Calculated properties

compound & case & functional & remark & thermodynamic threshold (T = 0 K) [eV] \\
\hline
H⁺ fragment ion production via e⁻ + BH$_{3}$(OH$_{2}$) → BH$_{2}$(OH$_{2}$) + H⁺ + 2e⁻ in the gas phase & - & B2GP-PLYP-D3(BJ)//ωB97X-D3(BJ) & not checked against measurements & 17.89 \\
polar dissociation of an isolated TiFCl molecule to TiCl⁺ and F⁻ by electron impact & - & PBE0-D3(BJ)//ωB97X-D3(BJ) & not checked against measurements & 10.07 \\
gas-phase dissociative electron attachment e⁻ + SiH2(iPr) → SiH(iPr)⁻ + H & - & PBE0-D3(BJ)//ωB97X-D3(BJ) & not checked against measurements & 1.99 \\
O⁺ fragment ion production via e⁻ + VOCl → VCl + O⁺ + 2e⁻ in the gas phase & - & PBE0-D3(BJ)//ωB97X-D3(BJ) & not checked against measurements & 20.04 \\
gas-phase dissociative electron attachment e⁻ + AsMe2(NCO) → AsMe2 + NCO⁻ & - & ωB97M-V//ωB97X-D3(BJ) & not checked against measurements & 0.00 \\
gas-phase dissociative electron attachment e⁻ + MgH(NMe2) → Mg(NMe2)⁻ + H & - & r2SCAN-D4//ωB97X-D3(BJ) & not checked against measurements & 1.75 \\
gas-phase dissociative ionization e⁻ + SeMe(NCO) → SeMe + NCO⁺ + 2 e⁻ & - & B2GP-PLYP-D3(BJ)//ωB97X-D3(BJ) & not checked against measurements & 14.39 \\
dissociative electron capture by gaseous BCl$_{2}$(OSiH$_{3}$) to give BCl(OSiH$_{3}$) + Cl⁻ & - & r2SCAN-D4//ωB97X-D3(BJ) & not checked against measurements & 1.43 \\
gas-phase dissociative ionization e⁻ + NEt2 → CH3CH2NCH2 + CH3⁺ + 2 e⁻ & parent molecule: diethylaminyl radical & ωB97M-V//ωB97X-D3(BJ) & not checked against measurements & 10.77 \\
I⁺ fragment ion production via e⁻ + SI$_{2}$ → SI + I⁺ + 2e⁻ in the gas phase & - & ωB97M-V//ωB97X-D3(BJ) & not checked against measurements & 11.85 \\
gas-phase dissociative ionization e⁻ + GaH2Me → GaHMe + H⁺ + 2 e⁻ & - & B2GP-PLYP-D3(BJ)//ωB97X-D3(BJ) & not checked against measurements & 16.93 \\
gas-phase dissociative electron attachment e⁻ + WO2(OMe) → WO2⁻ + OCH3 & - & CCSD(T)//ωB97X-D3(BJ) & not checked against measurements; spin-contaminated & 2.78 \\
the gas-phase ion-pair formation e⁻ + PtBr2(CO) → PtBr2⁻ + CO⁺ + e⁻ & - & B2GP-PLYP-D3(BJ)//ωB97X-D3(BJ) & not checked against measurements & 12.32 \\
gas-phase dissociative electron attachment e⁻ + MoCp(CO)3 → Mo(CO)3⁻ + Cp & - & ωB97M-V//ωB97X-D3(BJ) & not checked against measurements & 2.97 \\
the gas-phase dissociative electron attachment e⁻ + AlH(SiH3) → AlH + SiH3⁻ & - & ωB97M-V//ωB97X-D3(BJ) & not checked against measurements & -0.05 \\
the gas-phase dissociative ionization e⁻ + HfCl3(dmp) → HfCl2(dmp) + Cl⁺ + 2 e⁻ & dmp: 3-dimethylaminopropyl & PBE0-D3(BJ)//ωB97X-D3(BJ) & not checked against measurements & 18.27 \\
Cl⁺ fragment ion production via e⁻ + IrHCl → IrH + Cl⁺ + 2e⁻ in the gas phase & - & PBE0-D3(BJ)//ωB97X-D3(BJ) & not checked against measurements & 16.35 \\
the gas-phase dissociative ionization e⁻ + GeCpMe3 → GeCpMe2 + CH3⁺ + 2 e⁻ & - & B2GP-PLYP-D3(BJ)//ωB97X-D3(BJ) & not checked against measurements & 13.14 \\
dissociation of gas-phase BH$_{3}$(OH$_{2}$) on electron capture into neutral H and a loose fragment complex of overall formula BH$_{2}$(OH$_{2}$)⁻ & - & ωB97M-V//ωB97X-D3(BJ) & not checked against measurements & 0.86 \\
the gas-phase dissociative electron attachment e⁻ + GeCl3(StBu) → GeCl3 + StBu⁻ & - & B2GP-PLYP-D3(BJ)//ωB97X-D3(BJ) & not checked against measurements & 1.17 \\
gas-phase ion-pair formation e⁻ + Ir(acac)(cod) → Ir(cod)⁺ + acac⁻ + e⁻ & acac: acetylacetonato, cod: 1,5-cyclooctadiene & PBE0-D3(BJ)//ωB97X-D3(BJ) & not checked against measurements & 8.16 \\
dissociative electron capture by gaseous SiHClI to give SiHI + Cl⁻ & - & CCSD(T)//ωB97X-D3(BJ) & not checked against measurements & -0.28 \\
Cl⁺ fragment ion production via e⁻ + GaCl(PH$_{3}$) → Ga(PH$_{3}$) + Cl⁺ + 2e⁻ in the gas phase & - & ωB97M-V//ωB97X-D3(BJ) & not checked against measurements & 17.72 \\
the gas-phase ion-pair formation e⁻ + SnH3(NH2) → SnH3⁺ + NH2⁻ + e⁻ & - & PBE0-D3(BJ)//ωB97X-D3(BJ) & not checked against measurements & 10.11 \\